Computed values

Q: What does HSE06 give for Cs2KPuBr6 (Fm-3m, cubic)?
A: The calculated bandgap is 3.54 eV.

Task: estimate the HSE06 result for Ni3Pd3Pt2 (Immm, orthorhombic).
Answer: calculated bandgap 0.00 eV

Task: estimate the HSE06 result for Li2BaHfCl8 (C2/m, monoclinic).
Answer: calculated bandgap 4.79 eV

Task: estimate the r²SCAN result for Y4Rh3Ag (P4/mmm, tetragonal).
Answer: calculated bandgap 0.00 eV

Q: What does HSE06 give for GaSnTaO6 (P-31c, trigonal)?
A: The calculated bandgap is 4.53 eV.

Task: estimate the HSE06 result for PaOCl (R-3m).
Answer: calculated bandgap 1.16 eV

Task: estimate the HSE06 result for TlMoO2F3 (Imma).
Answer: calculated bandgap 4.34 eV

Task: estimate the HSE06 result for RaSr2O3 (P-3m1).
Answer: calculated bandgap 4.00 eV

Q: What does HSE06 give for RbPmSe2 (R-3m, rhombohedral) (remark: 4f levels left out)?
A: The calculated bandgap is 2.65 eV.

Q: What does HSE06 give for CoHf6Cl15 (Im-3m)?
A: The calculated bandgap is 2.09 eV.

Task: estimate the HSE06 result for Au4In2Sn (R-3m, rhombohedral).
Answer: calculated bandgap 0.00 eV

Q: What does r²SCAN+rVV10 give for Th2GeSe (R-3m, rhombohedral)?
A: The calculated bandgap is 0.00 eV.